DFT results

Q: What does HISS give for In on Al's site near the interface of amorphous Al2O3 on amorphous InGaZnO4 (0.4 Å into the amorphous Al2O3 from interface 2, at a site bonded to 4 O) (remark: one site in one model; shallow levels aren't counted)?
A: The stable defect charge from VBM to CBM of amorphous InGaZnO$_4$ is 0.00 e.